* NaCl-type PaAs: r2SCAN magnetic moment 0.00 μ_B/atom
* PbCuI<sub>3</sub> (P-3m1): r²SCAN+rVV10 magnetic moment 0.00 μ_B/atom
* melonite (nickel ditelluride): PBE magnetic moment 0.00 μ_B/atom
* BaScSb (I4/mmm): PBE magnetic moment 0.26 μ_B/atom
* LaRh<sub>3</sub>Ge (P4mm): r2SCAN magnetic moment 0.00 μ_B/atom
* SrRu<sub>2</sub>As<sub>2</sub> (I4/mmm): PBE magnetic moment 0.00 μ_B/atom
* BaCuSb (P6<sub>3</sub>/mmc): PBE magnetic moment 0.00 μ_B/atom
* Li<sub>2</sub>ThN<sub>2</sub> (P-3m1): r²SCAN+rVV10 magnetic moment 0.00 μ_B/atom
* UTiO5 (Pbcm): r²SCAN+rVV10 magnetic moment 0.00 μ_B/atom
* ScZr2Po4Te2 (C2/m): r²SCAN+rVV10 magnetic moment 0.00 μ_B/atom
* NdTaO<sub>4</sub> (neodymium tantalate) (C2/c): r2SCAN (remark: 4f moments left out) magnetic moment 0.00 μ_B/atom
* cubic mercuric fluoride: r²SCAN+rVV10 magnetic moment 0.00 μ_B/atom